{"compound": "ScInN2", "space_group": "R-3m", "system": "under uniaxial strain of -1.2% in the [1-100] direction", "method": "PBE", "average strain perpendicular to the loading direction [%]": 0.293}